## ZrCo₃B₂ in P6/mmm, compare: mixture
BEEF-vdW results
formation energy calculated with the BEEF-vdW functional: -0.513 eV atom⁻¹
Bayesian error estimate for the energy of formation (BEEF-vdW): 0.076 eV atom⁻¹
spread of ΔE = E − E(competing-phase mixture): 63 meV/atom
ensemble probability of stability against decomposition into its competing phases: 53 %

## CaCd₃ in Pm3̄m, compare: unasked
BEEF-vdW results
formation energy calculated with the BEEF-vdW functional: -0.256 eV atom⁻¹
Bayesian error estimate for the energy of formation (BEEF-vdW): 0.067 eV atom⁻¹
experiment: CaCd3 (phase not stated): formation enthalpy = -0.325 eV/atom (298 K)

## Li2BiSb in Fm-3m, compare: mixture
BEEF-vdW results
formation energy calculated with the BEEF-vdW functional: -0.324 eV atom⁻¹
Bayesian error estimate for the energy of formation (BEEF-vdW): 0.090 eV atom⁻¹
reaction energy for formation from competing phases with the BEEF-vdW functional: 94 meV/atom
spread of ΔE = E − E(competing-phase mixture): 44 meV/atom
ensemble probability of stability against decomposition into its competing phases: 2 %

## ThGeO₄ in I4₁/amd, compare: mixture
BEEF-vdW results
formation energy calculated with the BEEF-vdW functional: -2.793 eV atom⁻¹
Bayesian error estimate for the energy of formation (BEEF-vdW): 0.249 eV atom⁻¹
spread of ΔE = E − E(competing-phase mixture): 39 meV/atom
ensemble probability of stability against decomposition into its competing phases: 92 %

## Ti2GeSi3 in C2, compare: mixture
BEEF-vdW results
formation energy calculated with the BEEF-vdW functional: -0.466 eV atom⁻¹
Bayesian error estimate for the energy of formation (BEEF-vdW): 0.217 eV atom⁻¹
spread of ΔE = E − E(competing-phase mixture): 55 meV/atom
ensemble probability of stability against decomposition into its competing phases: 18 %

## SrBe₂Ge₂ in P4/nmm, compare: mixture
BEEF-vdW results
formation energy calculated with the BEEF-vdW functional: -0.211 eV atom⁻¹
Bayesian error estimate for the energy of formation (BEEF-vdW): 0.136 eV atom⁻¹
spread of ΔE = E − E(competing-phase mixture): 115 meV/atom
ensemble probability of stability against decomposition into its competing phases: 23 %

## TlY2Te6 in I4/mmm, compare: elements
BEEF-vdW results
formation energy calculated with the BEEF-vdW functional: -0.825 eV atom⁻¹
Bayesian error estimate for the energy of formation (BEEF-vdW): 0.143 eV atom⁻¹